Simulation summary

## ZrPtGe in F-43m
r²SCAN results
ΔH_f: -1.1 eV per atom

## YLuTi2N2O4 in C2
MACE-MPA-0 (machine-learned potential) results
ΔH_f: -2.8 eV per atom

## Nb6VAl in Pm-3
PET-MAD-S 1.6 (machine-learned potential) results
ΔH_f: -0.1 eV per atom

## Sc₂Te₃ in R3̄c, No. 167
optB86b-vdW results
ΔH_f: -1.2 eV per atom

## AgCl₅Cs₂FTl in I4mm, No. 107
r²SCAN results
ΔH_f: -1.6 eV per atom

## CdZn2SeTe2 in I-4m2
LAK results
remark: doubtful: it includes the strain energy of another functional's geometry
ΔH_f: -0.7 eV per atom

## AlAs₃In₃Sb in Pm, No. 6
GGA-PBEsol results
ΔH_f: -0.2 eV per atom

## CsRbH2S2 in Pm
GGA-PBEsol results
ΔH_f: -0.8 eV per atom

## Y2SiSe in P4/mmm
RPA@r²SCAN results
ΔH_f: -1.5 eV per atom

## KCuS in Cmcm
SevenNet-l3i5 (machine-learned potential) results
ΔH_f: -0.8 eV per atom

## FK₂O₂Ru in P3̄m1, No. 164
r²SCAN+rVV10 results
remark: doubtful: it includes the strain energy of another functional's geometry
ΔH_f: -1.8 eV per atom

## chalcopyrite MgP₂Si
GGA-PBEsol results
ΔH_f: -0.4 eV per atom

## Mo2GeSi3 in C2
r²SCAN results
ΔH_f: -0.3 eV per atom

## C₂N₂Ti₃V in P4/mmm, No. 123
SevenNet-0 (machine-learned potential) results
ΔH_f: -1.2 eV per atom

## La₃NZn in P4/mmm, No. 123
HSE results
remark: doubtful: it includes the strain energy of another functional's geometry
ΔH_f: -0.7 eV per atom

## BrClSb₂Se₂ in Cm, No. 8
LDA results
ΔH_f: -0.6 eV per atom

## CuGaSeTe in I2₁2₁2₁, No. 24
SCAN+rVV10 results
ΔH_f: -0.4 eV per atom

## O₁₆TaV₃Zn₆ in Cm, No. 8
r²SCAN results
ΔH_f: -2.2 eV per atom

## BiGeSb₃SiZn₂ in P1, No. 1
HSE results
ΔH_f: 0.0 eV per atom

## Cd₂Cl₃I₃ in C2, No. 5
HSE results
ΔH_f: -0.8 eV per atom

## Nb₂Ru₃Y in P4/mmm, No. 123
rev-vdW-DF2 results
ΔH_f: -0.3 eV per atom

## LaNNi₂P in Cmcm, No. 63
LDA results
remark: doubtful: it includes the strain energy of another functional's geometry
ΔH_f: -1.0 eV per atom

## NiCu2Al in P4/mmm
RPA@r²SCAN results
ΔH_f: -0.3 eV per atom

## Al₂As₃In₄Sb₃ in P3m1, No. 156
r²SCAN+D3(BJ) results
remark: doubtful: it includes the strain energy of another functional's geometry
ΔH_f: -0.3 eV per atom